Computed values

[r²SCAN-D4/SMD//B3LYP-D4] cleavage of the Ge–Si bond by aqueous OH⁻ in the GeH(OH)2-SiH3 cluster model of SiGe, 3 extra explicit H2O, [etchant] = 1 M, associative pathway (remark: this method missed its lab check; ωB97M-V's barriers for Ge and SiGe are far above those from measured etch rates): ΔG‡(25 °C, largest rise from reactants or any earlier minimum) = 78.9 kJ/mol, log10 of the per-bond transition state theory rate in s⁻¹ at 25 °C in 1 M etchant = -1.0
[ωB97M-V/C-PCM//B3LYP-D4] HCl attack on a TiF3-OTi(OH)3 cluster representing TiO2 with Ti–O bond rupture in aqueous medium, 3 more waters included explicitly, 1 mol dm⁻³ etchant with its components already associated, metal first takes up the new ligand (remark: this method missed its lab check; the metal has fewer neighbors than in many solids, so may react far more easily than its film; the metal may hold too few waters; ωB97M-V's barriers on metals are below measured ones; forms with a further bridge, which can be much lower, were left out): ΔG‡(25 °C, largest rise from reactants or any earlier minimum) = 57.8 kJ/mol, decadic logarithm of the Eyring–Polanyi rate per bond in s⁻¹ at 25 °C with the pre-formed etchant complex at 1 mol dm⁻³ = 2.7
[ωB97M-V/SMD//B3LYP-D4] Si–N bond cleavage by H3PO4 together with H3O⁺ in the silicon nitride cluster model Si(NHSiH3)2(OH)-NHSiH3 in aqueous solution, microsolvated by 3 additional H2O, c(preassociated etchant) = 1 mol/L, associative path (remark: this method missed its lab check; ωB97M-V's Si-N barriers are far below those from measured etch rates): ΔG‡(25 °C, largest rise from reactants or any earlier minimum) = 35.8 kJ/mol, decadic logarithm of the Eyring–Polanyi rate per bond in s⁻¹ at 25 °C with the pre-formed etchant complex at 1 mol dm⁻³ = 6.5
[ωB97M-V/C-PCM//B3LYP-D4] hydrolytic Si–N scission by liquid H2O in a Si(NH2)2F-NHSiH3 cluster representing silicon nitride, pure water, 3 explicit water molecules added, associative alternative to the lowest pathway identified (remark: this method missed its lab check; the vibrations don't confirm a saddle; ωB97M-V's Si-N barriers are far below those from measured etch rates): ΔG‡(25 °C, largest rise from reactants or any earlier minimum) = 69.1 kJ/mol
[LC-ωPBE-D3(BJ)/SMD//B3LYP-D4] rupture of the Si–N linkage of Si(NH2)F2–N(SiH3)2 (a molecular model of silicon nitride) on reaction with the F⁻ ion in water, 3 additional explicit waters, etchant concentration 1 mol/L, associative mechanism, alternative to the lowest-energy path located (remark: this method missed its lab check; ωB97M-V's Si-N barriers are far below those from measured etch rates): ΔG‡(25 °C, largest rise from reactants or any earlier minimum) = 68.1 kJ/mol
[ωB97M-V/C-PCM//B3LYP-D4] Si-O bond breaking by HF(aq) plus H3O⁺(aq) in SiO2 modeled as a Si(OSiH3)(OH)2-OH cluster, with 3 extra waters treated explicitly, 1 mol L⁻¹ preassembled etchant, via an associative path other than the lowest path identified (remark: this method missed its lab check): ΔG‡(25 °C, largest rise from reactants or any earlier minimum) = 76.9 kJ/mol
[PBE0-D3(BJ)/SMD//B3LYP-D4] aqueous-phase splitting of the Ga(OH)2(H2O)-OIn(OH)2(H2O) cluster at its Ga-O linkage by H3PO4 (model for IGZO, ITO and other In, Ga, Zn or Sn oxides), pathway with the entering group first bound to the metal, at 1 M etchant with 3 more explicit waters (remark: this method missed its lab check; the metal has fewer neighbors than in many solids, so may react far more easily than its film; the metal may hold too few waters; ωB97M-V's barriers on metals are below measured ones; forms with a further bridge, which can be much lower, were left out): ΔG‡(25 °C, largest rise from reactants or any earlier minimum) = 51.1 kJ/mol, log10 of the per-bond transition state theory rate in s⁻¹ at 25 °C in 1 M etchant = 3.8
[r²SCAN-D4/SMD//B3LYP-D4] neutral aqueous hydrolysis of Si(CH2SiH3)(OH)2–NHSiH3 (a cluster mimicking SiCN) at the Si–N bond, pure water, 3 explicit water molecules added, direct reaction, no adduct formed (remark: this method missed its lab check; ωB97M-V's Si-N barriers are far below those from measured etch rates): ΔG‡(25 °C, largest rise from reactants or any earlier minimum) = 85.9 kJ/mol, decadic logarithm of the Eyring–Polanyi rate per bond in s⁻¹ at 25 °C in neat water = -2.2
[ωB97M-V/C-PCM//B3LYP-D4] aqueous-phase attack of the H2PO4⁻ ion that cleaves the Si–N bond of Si(NHSiH3)3-NH2 (a cluster representing silicon nitride), 3 extra explicit H2O, [etchant] = 1 M, associative pathway (remark: this method missed its lab check; ωB97M-V's Si-N barriers are far below those from measured etch rates): ΔG‡(25 °C, largest rise from reactants or any earlier minimum) = 43.6 kJ/mol, log10 of the per-bond transition state theory rate in s⁻¹ at 25 °C in 1 M etchant = 5.1
[PBE0-D3(BJ)/SMD//B3LYP-D4] HF attack on a Ge(GeH3)(SiH3)(OH)-SiH3 cluster representing SiGe with Ge–Si bond rupture in aqueous medium, 1 M etchant, 3 more waters treated explicitly, direct channel with no intermediate adduct, distinct from the lowest-lying path found (remark: this method missed its lab check; ωB97M-V's barriers for Ge and SiGe are far above those from measured etch rates): ΔG‡(25 °C, largest rise from reactants or any earlier minimum) = 157.7 kJ/mol
[PBE0-D3(BJ)/SMD//B3LYP-D4] aqueous Si–Si hydrolysis of the silicon model cluster Si(OH)3–SiH3, no further explicit waters, etchant at 1 mol/L, direct path with no adduct (remark: this method missed its lab check): ΔG‡(25 °C, largest rise from reactants or any earlier minimum) = 148.5 kJ/mol, decadic logarithm of the Eyring–Polanyi rate per bond in s⁻¹ at 25 °C in neat water = -13.2
[r²SCAN-D4/SMD//B3LYP-D4] cleavage of the Si–O bond by aqueous HF2⁻ in the Si(OH)F2-OSi(OH)3 cluster model of SiO2, 3 extra explicit H2O, [etchant] = 1 M, associative pathway (remark: this method missed its lab check): ΔG‡(25 °C, largest rise from reactants or any earlier minimum) = 46.0 kJ/mol, log10 of the per-bond transition state theory rate in s⁻¹ at 25 °C in 1 M etchant = 4.7
[r²SCAN-D4/SMD//B3LYP-D4] reaction of water with Si(CH2SiH3)2F–CH2SiH3 (model compound for SiC or SiCO) that cleaves the Si–C linkage in aqueous solution, pure water, 3 explicit water molecules added, associative alternative to the lowest pathway identified (remark: this method missed its lab check): ΔG‡(25 °C, largest rise from reactants or any earlier minimum) = 171.6 kJ/mol
[PBE0-D3(BJ)/SMD//B3LYP-D4] Ge–Ge bond scission by HF2⁻ in water for the germanium model cluster GeHF2–GeH3, 3 additional explicit waters, etchant concentration 1 mol/L, associative mechanism, alternative to the lowest-energy path located (remark: this method missed its lab check; rough, as a constrained structure stands in for a saddle; ωB97M-V's barriers for Ge and SiGe are far above those from measured etch rates): ΔG‡(25 °C, largest rise from reactants or any earlier minimum) = 143.0 kJ/mol
[LC-ωPBE-D3(BJ)/SMD//B3LYP-D4] neutral aqueous hydrolysis of GeHF2–SiH3 (a cluster mimicking SiGe) at the Ge–Si bond, pure water, 3 explicit water molecules added, associative alternative to the lowest pathway identified (remark: this method missed its lab check; rough, as a constrained structure stands in for a saddle; ωB97M-V's barriers for Ge and SiGe are far above those from measured etch rates): ΔG‡(25 °C, largest rise from reactants or any earlier minimum) = 185.4 kJ/mol
[ωB97M-V/SMD//B3LYP-D4] bond-cleaving attack of HF, accompanied by HCl, on the Si–N bond of the Si3N4 cluster model Si(NH2)3-NH2 in water, microsolvated by 3 additional H2O, c(preassociated etchant) = 1 mol/L, associative path (remark: this method missed its lab check; ωB97M-V's Si-N barriers are far below those from measured etch rates): ΔG‡(25 °C, largest rise from reactants or any earlier minimum) = 41.3 kJ/mol, decadic logarithm of the Eyring–Polanyi rate per bond in s⁻¹ at 25 °C with the pre-formed etchant complex at 1 mol dm⁻³ = 5.6
[r²SCAN-D4/SMD//B3LYP-D4] Ga-O bond breaking by HF(aq) plus H3O⁺(aq) in Ga2O3 modeled as a Ga(OH)2(H2O)-OGa(OH)2(H2O) cluster, 3 more waters included explicitly, 1 mol dm⁻³ etchant with its components already associated, metal first takes up the new ligand (remark: this method missed its lab check; the metal has fewer neighbors than in many solids, so may react far more easily than its film; the metal may hold too few waters; ωB97M-V's barriers on metals are below measured ones; forms with a further bridge, which can be much lower, were left out): ΔG‡(25 °C, largest rise from reactants or any earlier minimum) = 48.5 kJ/mol, decadic logarithm of the Eyring–Polanyi rate per bond in s⁻¹ at 25 °C with the pre-formed etchant complex at 1 mol dm⁻³ = 4.3
[r²SCAN-D4/SMD//B3LYP-D4] aqueous Si–Si hydrolysis of the silicon model cluster Si(SiH3)2F–SiH3, associative mechanism, in pure water, 3 extra water molecules treated explicitly (remark: this method missed its lab check): ΔG‡(25 °C, largest rise from reactants or any earlier minimum) = 97.1 kJ/mol, decadic logarithm of the Eyring–Polanyi rate per bond in s⁻¹ at 25 °C in neat water = -4.2
[ωB97M-V/C-PCM//B3LYP-D4] the aqueous cleavage of the B-O bond of B(OH)2-OSi(OH)3 (a cluster model of borosilicate glass) by water (helped by F⁻), 3 further explicit waters, etchant at 1 mol/L, associative path (remark: this method missed its lab check): ΔG‡(25 °C, largest rise from reactants or any earlier minimum) = 43.0 kJ/mol, log10 of the per-bond transition state theory rate in s⁻¹ at 25 °C in 1 M etchant = 5.3
[ωB97M-V/SMD//B3LYP-D4] Si-Si bond cleavage in Si(SiH3)(OH)2-SiH3 (a cluster model of silicon) by H3PO4 in aqueous solution, with 3 extra water molecules treated explicitly, 1 mol L⁻¹ etchant, direct pathway involving no adduct (remark: this method missed its lab check): ΔG‡(25 °C, largest rise from reactants or any earlier minimum) = 92.1 kJ/mol, log10 of the per-bond transition state theory rate in s⁻¹ at 25 °C in 1 M etchant = -3.3, decimal logarithm of the second-order Eyring rate coefficient per bond in dm³ mol⁻¹ s⁻¹ at 25 °C and infinite dilution = -3.3
[ωB97M-V/C-PCM//B3LYP-D4] aqueous cleavage of the Si-O bond of Si(OH)3-OB(OH)3⁻ (a cluster model of borosilicate glass) by water, pure water, 3 explicit water molecules added, associative alternative to the lowest pathway identified (remark: this method missed its lab check): ΔG‡(25 °C, largest rise from reactants or any earlier minimum) = 126.8 kJ/mol
[ωB97M-V/SMD//B3LYP-D4] the aqueous cleavage of the Si-O bond of Si(OSiH3)(OH)2-OSiH3 (a cluster model of SiO2) by HF, 2 further explicit waters, etchant at 1 mol/L, associative path (remark: this method missed its lab check): ΔG‡(25 °C, largest rise from reactants or any earlier minimum) = 65.0 kJ/mol, log10 of the per-bond transition state theory rate in s⁻¹ at 25 °C in 1 M etchant = 1.4, decimal logarithm of the second-order Eyring rate coefficient per bond in dm³ mol⁻¹ s⁻¹ at 25 °C and infinite dilution = 1.4
[ωB97M-V/C-PCM//B3LYP-D4] aqueous cleavage of the Si-O bond of Si(OH)3-OH by NH2OH (by its O), 3 extra explicit H2O, [etchant] = 1 M, associative pathway (remark: this method missed its lab check): ΔG‡(25 °C, largest rise from reactants or any earlier minimum) = 77.7 kJ/mol, log10 of the per-bond transition state theory rate in s⁻¹ at 25 °C in 1 M etchant = -0.8
[ωB97M-V/C-PCM//B3LYP-D4] aqueous oxidation of the Si-Si bond of SiH(SiH3)2-SiH3 (a cluster model of silicon) by peracetic acid with HF, 3 extra waters included explicitly, relative to the preassociated etchant at 1 M, single-step oxidation path (remark: this method missed its lab check): ΔG‡(25 °C, largest rise from reactants or any earlier minimum) = 123.5 kJ/mol, decadic logarithm of the Eyring–Polanyi rate per bond in s⁻¹ at 25 °C with the pre-formed etchant complex at 1 mol dm⁻³ = -8.8